| Crystal | Symmetry | Case | Theory | Result |
|---|---|---|---|---|
| CsGaBr4 | Pnma | - | HSE06 | computed smallest direct gap 4.774 eV |
| Rb2PdP2 | Cmcm | - | HSE06 | lattice constant a 6.641 Å; lattice constant b 14.52 Å; lattice constant c 6.092 Å |
| (11-20)-oriented Ti2AgCu3 surface | P3m1 | 4.0 Å film | HSE06 | computed band gap 0.00 eV |
| Nb2AlC MAX phase | - | Pt_Nb, 1 in 16 | PET-OMat-S (machine-learned potential) | substitution energy 1.70 eV |